Calculated properties

## clean (001)-oriented monoclinic HfO2 surface, surface Hf atom (bonded to 6 O; 0.8 Å below the adsorbate-free surface's top heavy atom) beside intact adsorbed HCOOH, surface concentration Γ = 0.95 nm⁻²
r²SCAN ΔSCF on r²SCAN+rVV10 geometries results
remark: its lab check passed, but had no case like this; the surface is metastable, as it has a lower form; at best metastable, as a reacted form is lower; a bond of the surface opens; less sure for a transition metal in a compound
XPS chemical shift of Hf 4f7/2 from the substrate component: 0.18 eV
Hf 4f7/2 core-level shift excluding final-state screening, relative to the same line of the substrate: 0.01 eV
relaxation contribution to the Hf 4f7/2 chemical shift with respect to the substrate peak: 0.17 eV